Simulation summary

At the PBEsol level, monoclinic Ga₄SeSTe₄ (space group Cm) shows a formation energy of -0.37 eV/atom.
According to r2SCAN, cubic Cu₆BiAsS₈ (space group F-43m) has a formation energy of -0.27 eV/atom.
According to LDA, TiIrO4 (space group I41md) (remark: doubtful: it includes the strain energy of another functional's geometry) has a formation energy of -2.22 eV/atom.
At the r2SCAN+rVV10 level, orthorhombic CaGe₂O₅ (space group Pbam) (remark: doubtful: it includes the strain energy of another functional's geometry) shows a formation energy of -2.38 eV/atom.
At the HSE06 level, CaMgSn2O6 (space group R3) shows a formation energy of -2.24 eV/atom.
At the LDA level, orthorhombic CaCu₂O₃ (space group Pmmn) (remark: doubtful: it includes the strain energy of another functional's geometry) shows a formation energy of -1.63 eV/atom.
At the r2SCAN+rVV10 level, trigonal Ca₂MgAg₃ (space group P-3m1) shows a formation energy of -0.22 eV/atom.
At the r2SCAN level, a sheet of In₃GaSe₄ shows a formation energy of -0.65 eV/atom.
At the HSE06 level, LaRhGa3 (space group I4mm) (remark: doubtful: it includes the strain energy of another functional's geometry) shows a formation energy of -0.83 eV/atom.
At the PBEsol+D3(BJ) level, orthorhombic strontium orthostannate (Sr₂SnO₄) (space group Fddd) (remark: doubtful: it includes the strain energy of another functional's geometry) shows a formation energy of -2.45 eV/atom.
At the r2SCAN+D3(BJ) level, monoclinic silver metaborate (AgBO₂) (space group C2/c) shows a formation energy of -1.63 eV/atom.
At the r2SCAN+rVV10 level, trigonal Sn₂GeBr₆ (space group P-31m) shows a formation energy of -0.90 eV/atom.
According to PBEsol, orthorhombic CaNi₂P₄ (space group Fddd) has a formation energy of -0.69 eV/atom.
At the PBEsol level, tetragonal Hf₂TiNi (space group P4/mmm) shows a formation energy of -0.21 eV/atom.
According to GAM, tetragonal NbCu₂Zn₃ (space group P4/mmm) (remark: doubtful: it includes the strain energy of another functional's geometry) has a formation energy of -0.06 eV/atom.
At the PBEsol level, trigonal BaAlSnH (space group P3m1) shows a formation energy of -0.56 eV/atom.